DFT results

- gas-phase release of a singly charged fluorine cation from NbF2Cl⁺ to form NbFCl: ωB97M-V//ωB97X-D3(BJ) (remark: not checked against measurements) ΔE_diss(0 K) 14.96 eV
- amorphous 2:3:1 indium-gallium-zinc oxide, O atom (bonded to 1 In, 2 Ga and 1 Zn; 2.69 Å from the defect) at an O vacancy holding one H (charge +1; as H on metal; the missing O was bonded to 1 In and 2 Ga; nearest metals Ga at 1.7 Å, In at 2.0 Å, Ga at 2.8 Å, Ga at 2.9 Å and Ga at 3.3 Å): r²SCAN (remark: such values missed their lab check; a learned potential made the glass) ¹⁷O quadrupolar coupling constant C_Q 3.22 MHz, EFG tensor asymmetry 0.55
- amorphous InGaZnO4 of low density (5.24 g/cm³), O atom (bonded to 2 In and 2 Zn; 2.76 Å from the defect) at an O vacancy holding two H (charge 0; as two H on metals; the missing O was bonded to 2 Ga and 1 Zn; nearest metals Ga at 1.9 Å, Zn at 2.1 Å, Ga at 2.2 Å, In at 3.4 Å and Ga at 3.7 Å): r²SCAN (remark: such values missed their lab check; a learned potential made the glass) ¹⁷O quadrupolar coupling constant C_Q -1.90 MHz, EFG tensor asymmetry 0.82
- gas-phase dissociative ionization e⁻ + 4-NCC6H4NH2 → C7H4N⁺ (SMILES N#Cc1cc[c]cc1) + NH2 + 2 e⁻, parent molecule: 4-aminobenzonitrile: CCSD(T)//ωB97X-D3(BJ) thermodynamic energy threshold E_thr at 0 K 13.37 eV